Computed values

polar orthorhombic hafnium(IV) oxide (space group Pca2$_1$), H-Al pair (H$_{i}$–Al$_{Hf}$), charge -1, spin 1/2, about C1 symmetry, nucleus: Hf with 7 O at 2.04 to 2.26 Å, 3.22 Å from the atom with the most spin by r2SCAN on HSE06 geometries (remark: hardly checked against measurements for such a metal; this charge is never the stable one; the electron may be partly the host's own; the orbital term is left out, and may be large; the isotropic part lacks core polarization) => isotropic hyperfine coupling constant of ¹⁷⁷Hf -3.15 MHz, dipolar ¹⁷⁷Hf hyperfine coupling constant T (A∥ = a$_{iso}$ + 2T) 7.08 MHz